polar orthorhombic (Pca21) ZrO₂ with Y on 12.5% of the cation sites and compensating vacancies on 3.12% of the O sites, (001) film, +2% biaxial strain, one Zr₂₈Y₄O₆₂ SQS by r²SCAN+rVV10 (remark: a more distorted form of the stress-free polar phase is lower) => mean Z* of Y 3.98 e, mean Z* of Zr 5.28 e, mean Z* of O -2.64 e
polar orthorhombic (space group No. 29) ZrO₂ co-substituted with Y (6.25% of cation sites) and Sc (6.25% of cation sites) plus compensating O-site vacancies (3.12% of O sites), 0 GPa, Zr₂₈Y₂Sc₂O₆₂ quasirandom supercell, single configuration by r²SCAN+rVV10 (remark: a more distorted form of the stress-free polar phase is lower) => mean Z* of Y 3.95 e, mean Z* of Zr 5.31 e, mean Z* of Sc 4.01 e, mean Z* of O -2.65 e